formula & symmetry & theory & net magnetic moment μ [μB/atom] \\
\hline
tetragonal ZnMgNa$_2$N$_2$ & No. 115 & DFT (r2SCAN) & 0.00 \\
AsHF6 & P-1 & r2SCAN+D4 & 0.00 \\